DFT results

Crystal & Symmetry & System & Method & Remark & Result \\
\hline
GaP & F-43m & 90° Shockley partial, Burgers vector 1/6⟨112⟩, line along ⟨110⟩, glide plane (111), core structure: glide set, with the single-period reconstruction, dipole array with cores 19 Å apart & r²SCAN & the same calculation in HSE06 missed its lab check; the cell has little or no gap, so it may not be converged & energy of the highest occupied state above the bulk valence band maximum, taken over both cores, for a bulk band gap of 1.85 eV 0.59 eV; lowest empty electronic level of the two cores, referenced to the bulk E$_v$ (E$_g$,bulk = 1.85 eV) 0.64 eV \\
AlSb & F$\bar{4}$3m, #216 & 90° Shockley partial dislocation, Burgers vector 1/6⟨112⟩, line along ⟨110⟩, glide plane (111), core structure: glide set, with the single-period reconstruction, dipole array with cores 21 Å apart & dielectric-dependent r2SCAN hybrid on r2SCAN geometries & the same calculation in HSE06 missed its lab check; the cell has little or no gap, so it may not be converged; an electronic state is unsure & energy of the highest occupied state above the bulk valence band maximum, taken over both cores, for a bulk band gap of 1.92 eV 0.34 eV; lowest empty electronic level of the two cores, referenced to the bulk E$_v$ (E$_g$,bulk = 1.92 eV) 0.55 eV \\